Crystal & Symmetry & Theory & Heat of formation [eV atom⁻¹] \\
\hline
Ba2Rh2N3F3 & Fmm2 & PBE & -1.24 \\